First-principles data

* ordered GeS₀.₅Te₀.₅ (Cm, #8), (0 1 0) surface, 4.0 Å film: WC ionisation energy 4.93 eV